Computed values

## NaPdFeF<sub>6</sub> [P4<sub>2</sub>nm]
PBE+U results
volume: 14 Å³/atom

## CoNi<sub>2</sub>Ge<sub>6</sub> [I4/mmm]
PET-OMat-S (machine-learned potential) results
volume: 15 Å³/atom